DFT results

compound, space group, method, remark, mixing energy relative to CaPbSn2Te4 and CaPbSn2S4 in the Imma structure [meV atom⁻¹]
CaPbSn2Te2S2, Imma, GGA-PBEsol, doubtful: the cell and its end members may not have kept one structure, 90.84